| crystal | symmetry | system | method | remark | result |
|---|---|---|---|---|---|
| AlN, layered hexagonal, buckling suppressed by constraint, cation-site dopants Ga (4.17%) and La (4.17%) | - | cell and ions relaxed to zero stress, single Al44Ga2La2N48 SQS cell | DFT-LDA | not checked against measurements | unit-cell parameter a 3.318 Å; unit-cell edge c 4.214 Å |
| HfSiO4 | I41/amd | Al on Si's site next to Si on Hf's site, charge 0, spin 1/2, about C1 symmetry, nucleus: Al with 4 O at 1.73 to 1.87 Å, part of the defect, 1.87 Å from the atom with the most spin | PBEsol on HSE06 geometries | a lower, rearranged state exists; the isotropic part lacks core polarization | ²⁷Al Fermi contact coupling A_iso -10.0 MHz; ²⁷Al anisotropic hyperfine constant b (A∥ = a + 2b) 0.80 MHz |
| unmodified RuAl (110) surface | - | ordered monolayer of the sulfonic acid C6H6O3S (R-SO3H → RSO3* + ½ H2, R = phenyl) | rev-vdW-DF2 | not checked against measurements; r2SCAN+rVV10's magnetism here may be an artefact; a small difference, which magnifies errors; at one density or more, a ring has leant over, and binds through its carbons | reaction energy per additional molecule as coverage goes from 3.19 to 3.99 nm⁻² (negative if favourable) -1.6 eV |
| adsorbate-free Ni(111) surface | - | ordered monolayer of the phosphonic acid C2H7O3P (R-PO(OH)2 → RPO3H* + ½ H2, R = ethyl), 3.21 molecules per square nanometre, with 1 in the computational cell | rev-vdW-DF2 | not checked against measurements | energy change per molecule on reaction of the gas with the uncoated surface (negative if energy is released) -1.56 eV; energy change per unit area on reaction of the gas with the uncoated surface (negative if energy is released) -5.0 eV/nm²; work function of the bare surface 5.36 eV |
| [Ru(SO4)(OH)(H2O)4]− in water | - | octahedral, singlet, ligand bound by 1 sulfuryl O; ligand, in any protonation state: sulfate | B3LYP-D4/C-PCM with no outer waters | - | O–H bond length for the most positively charged H 0.971 Å; ZPE 343.0 kJ mol⁻¹; Ru coordination number 6 |
| (101) face of alpha-cristobalite SiO2 carrying 4.9 hydroxyls per square nanometre as single silanols | - | N atom (in C6H18N3Zr; bonded to 2 H and Zr; accepting an H bond from O) of the adsorbed product of the step O-Zr(NEtMe)3* + NH3 → O-Zr(NH2)(NEtMe)2* + HNEtMe (earlier: Zr(NEtMe)4 binds at O-H and loses NEtMe as HNEtMe), surface coverage 0.61 nm⁻² | PBEsol ΔSCF on r2SCAN+rVV10 geometries | its lab check passed, but had no case like this; the product may have lower forms | N 1s BE (vs. E_vac of the adsorbate-free surface, one-point calibration to experiment) 403.38 eV |
| a-In-Zn-O (cation ratio In:Zn = 2:1) | - | Zn atom (bonded to 4 O; 2.84 Å from the defect) at an O vacancy holding two H (charge +2; as one H on metal and a hydroxyl; the missing O was bonded to 4 In; nearest metals In at 1.9 Å, In at 2.4 Å, In at 2.5 Å, In at 2.9 Å and Zn at 3.5 Å) | HSE06 on r2SCAN geometries | such values missed their lab check; a learned potential made the glass | ⁶⁷Zn quadrupolar coupling constant C_Q 23.6 MHz |
| bare α-Al2O3(0001) | - | band of the Hf-O stretch of O bonded to Al and Hf (mixed with the antisymmetric Al-O stretch of O bonded to three Al and Hf; Al-O stretch of O bonded to three Al and Hf; one mode per cell) at the reacting site after the step HfCl3* → HfCl2* + Cl* (earlier: HfCl4 dissociates at its bond to Cl), 1.4 nm² cell | r2SCAN+rVV10 | other bonds also changed, which the equation doesn't show; the product may have lower forms | average bond length for the stretching mode 1.916 Å; Cartesian interatomic force constant along the bond 22.1 eV/Å² |
| H-capped 4H-SiC(0001) with 12.2 H per nm² swapped for Br (one H on every top Si before exchange) | - | periodic surface cell, 0.98 nm² in area | HSE06//r2SCAN+rVV10 | a rebuilt layer, which a real surface needn't reach; on the hexagonally stacked one of this polytype's two terraces; r2SCAN+rVV10 missed its lab check on level shifts | vacuum level shift relative to the unmodified surface, referenced to the electrostatic potential deep in the slab 0.30 eV |
| silicon (100)-(2×1) surface with one OH group and one hydrogen atom per dimer and the groups lined up on one side of the row | - | band of the Mo-O stretch of O bonded to Mo and Si (mixed with the Si-O stretch of O bonded to Mo and Si; one mode per cell) at the reacting site before the step O-H* + O-MoO2Cl* → (O)2MoO2* + HCl (earlier: MoO2Cl2 binds at O-H and loses Cl as HCl), computational cell 1.2 nm² in area | r2SCAN+rVV10 | not checked against measurements | IR intensity per cell with the field normal to the surface 150 km/mol |
| the gas-phase ion-pair formation e⁻ + TaCl3(OiPr)2 → TaCl2(OiPr)2⁺ + Cl⁻ + e⁻ | - | - | PBE0-D3(BJ)//ωB97X-D3(BJ) | not checked against measurements | minimum energy thermochemically required for the reaction at 0 K 6.12 eV |
| the reaction Al(N(CH3)2)(EtCp)* → Al(N(CH3)2)* + (EtCp)* on Al-terminated NiAl(100) | - | - | harmonic transition-state theory on r2SCAN+rVV10//rev-vdW-DF2 | the same calculation in rev-vdW-DF2 missed its lab check on barriers; the barrier may be far too high, as the top wasn't joined to the reactant; no saddle, as the path falls straight to the products | log10 of the backward rate constant in site⁻¹ s⁻¹ at 300 °C and unit coverages 1.5 |
| polar orthorhombic (Pca21) Hf0.5Zr0.5O2 | - | -3% biaxially strained (011) film, disorder represented by a single Hf16Zr16O64 SQS, concerted polarization flip via Pbcm as the oxygens pass between cations from one side of their plane to the other | DFT (PBEsol) | the same calculation in r2SCAN+rVV10 missed its lab check; real films switch at far lower fields | ideal coercive field from the steepest point of the switching energy profile, forward 17.3 MV/cm; backward intrinsic coercive field (maximum-slope estimate from the switching path) 19.2 MV/cm |
| heavily doped Ge (Fd-3m) with Zn substituting for 0.781% of the host atoms (3.4×10²⁰ cm⁻³) | - | neutral dopants in a periodic supercell, undoped r2SCAN lattice parameters, without SOC, CBM taken at L | r2SCAN meta-GGA | not checked against measurements | unfolded spectral weight at the Fermi level 67 %; fraction of the band's weight on zinc at the Fermi surface 4.7 %; pre-doping band weight on the replaced atom at E_F 0.8 % |
| amorphous indium gallium zinc oxide with an atomic ratio of In:Ga:Zn = 3:1:1 | - | O atom (bonded to 4 In; 3.26 Å from the defect) at an O vacancy with one H 2.9 Å away (charge -1; as H on metal; the missing O was bonded to 2 In, 1 Ga and 1 Zn; the metals nearest to the vacant site are Ga at 1.4 Å, In at 2.0 Å, In at 2.2 Å, Zn at 2.4 Å and Ga at 3.2 Å) | r2SCAN meta-GGA | such values missed their lab check; a learned potential made the glass; the structure isn't a minimum in HSE06; it may ionize in a larger cell; metals trap two of the electrons, and in HSE06 such forms are almost never as stable as charge +1 | oxygen-17 quadrupolar coupling C_Q 3.95 MHz; asymmetry parameter η of the electric field gradient tensor 0.24 |
| β-Si3N4(0001) (NH2: 6.0 nm⁻², NH: 6.0 nm⁻²) | - | band of the N-H stretch of hydrogen-bonded NH bonded to two Si (one mode per cell) at the reacting site after the step Ru(dmbd)(CO)3 → Ru(dmbd)(CO)2* + CO (dmbd = 2,3-dimethylbutadiene), computational cell 1.5 nm² in area | r2SCAN+rVV10 | such values missed their lab check in r2SCAN+rVV10; the product may have lower forms | ν̃_harm 3522 1/cm; harmonic wavenumber ν̃ of the deuterated analogue (D instead of H) 2573 1/cm |